Simulation summary

We ran PBEsol on Ti5In3 (Cmmm) and found that its lowest optical phonon at the zone centre (negative if imaginary) is 83.64 cm⁻¹.